Q: What does DFT-r2SCAN give for Y12Ni6Bi (space group Im-3)?
A: The N(EF) including spin-orbit coupling is 0.88 per eV per atom.